First-principles data

We ran mBJ on Zn5S3Se2 (space group #160) (uniaxial [0001] strain of -2.25%) and found that its computed Eg^dir is 3.065 eV. We ran DD-RSH-CAM on CuAlS2 (space group P-4m2) and found that its computed Eg^dir is 3.352 eV. Measurements on CuAlS2 (chalcopyrite, I-42d) find a band gap of 3.49 eV. We ran HISS on GaIn6As7 (space group #146) and found that its computed Eg^dir is 0.919 eV and its hole eff. mass (directional harmonic avg.) is 0.111 m₀. When TiRuBi2O6 (space group #166) (under 1.5 GPa pressure) is calculated with mBJ, the computed Eg^dir is 0.344 eV. When Hg3MgSTe3 (space group #160) is calculated with rMGGAC, the computed Eg^dir is 0.368 eV. We ran optB86b-vdW on Hf2PtS6 (space group C2/m) (at 6 GPa) and found that its computed Eg^dir is 0.655 eV. When CO2 (space group Pa-3) (+1.5% uniaxial strain along [110]) is calculated with DSH, the computed Eg^dir is 12.32 eV. We ran PBE0 on Pb4SrTe5 (space group R-3m) (+1.6% biaxial strain in the (0001) plane) and found that its computed Eg^dir is 2.101 eV.